First-principles data

We ran r²SCAN on monoclinic Sc6SnGe2Te3 [C2/m] and found that its nearest neighbours (Sc–Ge) is 2.73 Å, its nearest neighbours (Sc–Sn) is 2.86 Å and its nearest neighbours (Sc–Te) is 2.93 Å. When cubic Zr6RuCl15 [Im-3m] is calculated with r2SCAN+rVV10, the nearest neighbours (Zr–Ru) is 2.53 Å and the nearest neighbours (Zr–Cl) is 2.56 Å. When rhombohedral PaPu6O12 [R-3] is calculated with r2SCAN+U, the nearest neighbours (Pa–O) is 2.19 Å and the nearest neighbours (Pu–O) is 2.30 Å. We ran r2SCAN+U on monoclinic CsVP2O7 [P2_1/c] and found that its nearest neighbours (P–O) is 1.51 Å, its nearest neighbours (V–O) is 1.96 Å and its nearest neighbours (Cs–O) is 2.98 Å. We ran r²SCAN on tetragonal Cs2PtNpO6 [I4/mmm] and found that its nearest neighbours (Np–O) is 1.85 Å, its nearest neighbours (Pt–O) is 1.92 Å and its nearest neighbours (Cs–O) is 3.06 Å. We ran r2SCAN+U+rVV10 on monoclinic LiV2I6 [C2] and found that its nearest neighbours (V–I) is 2.79 Å and its nearest neighbours (Li–I) is 2.92 Å. We ran r²SCAN on Co8N [Fm-3m] and found that its nearest neighbours (Co–N) is 1.88 Å and its nearest neighbours (Co–Co) is 2.42 Å. We ran r²SCAN on tetragonal Sc3TiZn4 [P4/mmm] and found that its nearest neighbours (Ti–Zn) is 2.75 Å and its nearest neighbours (Sc–Zn) is 2.87 Å.